DFT results

hexagonal nickel nitride
functional: BLYP
DOS within ~0.2 eV of EF: 0.591 states/eV per atom